DFT results

WC predicts that Cs2Bi2O5 (P1) has a heat of formation of -1.3 eV per atom.
LAK predicts that orthorhombic TaV2C (Cmcm, #63) (remark: doubtful: it includes the strain energy of another functional's geometry) has a heat of formation of -0.4 eV per atom.